DFT results

According to r²SCAN, Ti substituting for Ni at the coincidence interface of NiAl(110) with N-terminated wurtzite AlN(000-1) (substituting on the most open Ni site, one solute atom per 0.93 nm², matched at 8:11 surface cells, rotated by 12.4°, AlN strained by 3.7% and -2.7%) (remark: not checked against measurements; an idealized interface, with no sites tried inside the AlN) has a segregation energy relative to a substitutional site in bulk NiAl (negative = favorable segregation) of -1.37 eV.
According to r²SCAN, the Σ5 (210)[001] symmetric tilt coincidence-site-lattice boundary in CsCl-type NiAl with Co occupying the Ni site (one solute atom per 0.73 nm²) (remark: not checked against measurements) has a solute binding energy at the most stable site relative to a substitutional site in bulk NiAl, negative if bound of 0.02 eV.